{"formula": "amorphous SiO2 (densified)", "case": "reaction Si-O + NH3 → Si-NH2 + H-O of one molecule with one Si-O bond, one typical bond, r = 1.61 Å, θ(Si–O–Si) = 148°, nearest neighbors of attacked Si: 4 O, of leaving O: 2 Si", "xc": "transition-state theory on r2SCAN+rVV10", "remark": "not checked against measurements; the glass is a bond-switching model; a higher saddle may lie on the way; no tunnelling or back reaction", "lg A at 25 °C (prefactor A in s⁻¹, incl. ZPVE contribution)": 12.2, "log10 of the reaction rate constant k in s⁻¹ at 400 °C, starting from the molecular precursor state beside the bond": -7.4, "log10 of the rate in s⁻¹, normalized per bond, at the equilibrium gas loading for 1 bar and 400 °C": -13.0, "lg A at 400 °C (prefactor A in s⁻¹, incl. ZPVE contribution)": 11.4, "log10 of the reaction rate constant k in s⁻¹ at 900 °C, starting from the molecular precursor state beside the bond": 0.3, "log10 of the rate in s⁻¹, normalized per bond, at the equilibrium gas loading for 1 bar and 900 °C": -5.3}
{"formula": "amorphous Y2Si2O7", "case": "reaction Si-O + HF → Si-F + H-O of one molecule with one Si-O bond, at one 1.67 Å bond picked as typical, with the attacked Si bonded to 4 O, and the leaving O to 2 Si at an angle of 123° to the bond", "xc": "transition-state theory on r2SCAN+rVV10", "remark": "not checked against measurements; a learned potential made the glass; other bonds change too; the highest of 2 saddles; the H passes by way of another atom; rough, as the saddle's unstable mode wasn't resolved; a higher saddle may lie on the way; no tunnelling or back reaction", "lg A at 25 °C (prefactor A in s⁻¹, incl. ZPVE contribution)": 11.5, "lg A at 400 °C (prefactor A in s⁻¹, incl. ZPVE contribution)": 12.0, "lg A at 900 °C (prefactor A in s⁻¹, incl. ZPVE contribution)": 12.2}
{"formula": "borophosphosilicate glass with three B and two P to 14 Si (modelled as Si28B6P4O75)", "case": "reaction B-O + HBr → B-Br + H-O of one molecule with one B-O bond, at one 1.35 Å bond picked as typical, with the attacked B bonded to 3 O, and the leaving O to 1 B and 1 Si at an angle of 142° to the bond", "xc": "transition-state theory on r2SCAN+rVV10", "remark": "not checked against measurements; the glass is a bond-switching model; the highest of 2 saddles; no tunnelling or back reaction", "lg A at 900 °C (prefactor A in s⁻¹, incl. ZPVE contribution)": 12.2}
{"formula": "Si40O70 model of amorphous SiOₓ with x = 1.75", "case": "reaction Si-O + HBr → Si-Br + H-O of one molecule with one Si-O bond, one bond picked for low TS energy, r = 1.63 Å, attacked Si coordination: 3 O + 1 Si, leaving O coordination: 2 Si, angle at leaving atom: 129°", "xc": "transition-state theory on r2SCAN+rVV10", "remark": "not checked against measurements; the glass is a bond-switching model; the highest of 2 saddles; rough, as the saddle's unstable mode wasn't resolved; no tunnelling or back reaction", "lg A at 900 °C (prefactor A in s⁻¹, incl. ZPVE contribution)": 10.5}
{"formula": "silicon-rich amorphous SiN:H containing 13 at.% hydrogen (modeled as Si52N56H16)", "case": "reaction Si-Si + H2 → Si-H + H-Si of one molecule with one Si-Si bond, at one 2.37 Å bond picked as typical, with the attacked Si bonded to 2 N and 2 Si, and the leaving Si to 1 H, 2 N and 1 Si at angles of 100°, 114° and 119° to the bond", "xc": "transition-state theory on r2SCAN+rVV10", "remark": "not checked against measurements; the glass is a bond-switching model; other bonds change too; the highest of 2 saddles; a higher saddle may lie on the way; no tunnelling or back reaction", "lg A at 900 °C (prefactor A in s⁻¹, incl. ZPVE contribution)": 10.9}
{"formula": "GeS2 (amorphous)", "case": "reaction Ge-S + HCl → Ge-Cl + H-S of one molecule with one Ge-S bond, one typical bond, r = 2.22 Å, θ(Ge–S–Ge) = 106°, nearest neighbors of attacked Ge: 4 S, of leaving S: 2 Ge", "xc": "transition-state theory on r2SCAN+rVV10", "remark": "not checked against measurements; a learned potential made the glass; no tunnelling or back reaction", "lg A at 900 °C (prefactor A in s⁻¹, incl. ZPVE contribution)": 12.9}
{"formula": "Al3O3N (amorphous)", "case": "reaction Al-N + H2 → Al-H + H-N of one molecule with one Al-N bond, for a single site chosen for its low-energy transition state, bond length 2.04 Å, the Al under attack bound to 1 O and 3 N and the departing N to 4 Al, Al–N–Al angles to the bond 107°, 110° and 112°", "xc": "transition-state theory on r2SCAN+rVV10", "remark": "not checked against measurements; a learned potential made the glass; other bonds change too; no tunnelling or back reaction", "lg A at 25 °C (prefactor A in s⁻¹, incl. ZPVE contribution)": 12.3, "lg A at 400 °C (prefactor A in s⁻¹, incl. ZPVE contribution)": 12.4, "lg A at 900 °C (prefactor A in s⁻¹, incl. ZPVE contribution)": 12.4}
{"formula": "hydrogenated amorphous silicon carbonitride (SiCN:H) with 21% H (modelled as Si46N32C26H28)", "case": "reaction Si-N + H2 → Si-H + H-N of one molecule with one Si-N bond, at one 1.84 Å bond picked for a low product, with the attacked Si bonded to 1 N and 3 C, and the leaving N to 3 Si at angles of 84° and 132° to the bond", "xc": "transition-state theory on r2SCAN+rVV10", "remark": "not checked against measurements; the glass is a bond-switching model; no tunnelling or back reaction", "lg A at 25 °C (prefactor A in s⁻¹, incl. ZPVE contribution)": 10.1, "lg A at 400 °C (prefactor A in s⁻¹, incl. ZPVE contribution)": 10.0, "lg A at 900 °C (prefactor A in s⁻¹, incl. ZPVE contribution)": 9.8}
{"formula": "porous carbon-doped oxide (SiCOH) with a methyl-to-silicon ratio of 2:3 (Si27C18O45H54 supercell)", "case": "reaction Si-O + CH3OH → Si-OCH3 + H-O of one molecule with one Si-O bond, for one representative 1.62 Å Si–O bond, attacked Si coordinated by 3 O and 1 C, leaving O by 2 Si, Si–O–Si angle 150°", "xc": "transition-state theory on r2SCAN+rVV10", "remark": "not checked against measurements; the glass is a bond-switching model; no tunnelling or back reaction", "lg A at 25 °C (prefactor A in s⁻¹, incl. ZPVE contribution)": 12.9, "log10 of the reaction rate constant k in s⁻¹ at 400 °C, starting from the molecular precursor state beside the bond": -0.3, "log10 of the rate in s⁻¹, normalized per bond, at the equilibrium gas loading for 1 bar and 400 °C": -4.5, "lg A at 400 °C (prefactor A in s⁻¹, incl. ZPVE contribution)": 12.0, "log10 of the reaction rate constant k in s⁻¹ at 900 °C, starting from the molecular precursor state beside the bond": 4.7, "log10 of the rate in s⁻¹, normalized per bond, at the equilibrium gas loading for 1 bar and 900 °C": -0.3}